1. reaction Mo(CH2CHCH2)Cp(CO)2* → Mo(CH2CHCH2)Cp(CO)* + CO* on Mo(321): RPBE//rev-vdW-DF2 (remark: this method puts whole depositions too far uphill) reaction energy with each species adsorbed separately -1.03 eV
2. PO* → O* + P* on Rh(211): RPBE//rev-vdW-DF2 (remark: not checked against measurements) reaction energy with each species adsorbed separately -0.10 eV
3. reaction O2* → 2 O* on Ru(0001) precovered with 1.3 chd per nm², 1.59 nm² cell, chd: 1,3-cyclohexadiene: rev-vdW-DF2 (remark: not checked against measurements; an adsorbed state may be short-lived; the search may have missed a lower arrangement of the layer) reaction energy with each species adsorbed separately -3.75 eV
4. reaction TiBr* + H* → Ti* + HBr* on Si-terminated C54-TiSi2(111): rev-vdW-DF2 (remark: this method puts whole depositions too far uphill) reaction energy with each species adsorbed separately 2.22 eV
5. a-SiO₂ with an OH site density of 4.1 sites/nm², reaction O-[C4H12NSi]* + HfCp(OMe)3 → O-Hf(C5H5)(OMe)2* + [C4H12NSi]OMe (HfCp(OMe)3 = (cyclopentadienyl)trimethoxohafnium) at a full inhibitor layer of bis(dimethylamino)dimethylsilane (bound by SiMe2(NMe2)2 + H* → SiC4H12N* + C2H7N; 2.1 per nm²), less one molecule per cell,, cell footprint 1.45 nm²: r2SCAN+rVV10 (remark: not checked against measurements; one patch of a glass that a learned potential made; the reference layer relaxed to a lower form; the slab has a lower form) final-state energy with products adsorbed, relative to reactants at infinite separation -0.17 eV, reaction energy to the fully separated products, referenced to the separated reactants -0.04 eV